Calculated properties

InAl4AsSb4 (I-4), under an applied pressure of 1 GPa; r²SCAN; K_0: 61 GPa
CuAl (Pm-3m), fixed NiAl cell; PET-OMat-S (machine-learned potential); K_0: 186 GPa
Au8Zn2Ga (C2/m); MACE-MPA-0 (machine-learned potential); K_0: 104 GPa
Mn2Pd4InP (R-3m); MACE-MPA-0 (machine-learned potential); K_0: 133 GPa
RhCo5 (P-62m); GGA-PBEsol; K_0: 241 GPa
Co3RuAl2 (Cm); PET-OMat-S (machine-learned potential); K_0: 165 GPa
Ti4CrMoPt2 (P4/mmm), fixed Ti4CrMoCo2 cell; GGA-PBEsol; K_0: 283 GPa
LuAgO2 (P6_3/mmc); GGA-PBEsol; K_0: 123 GPa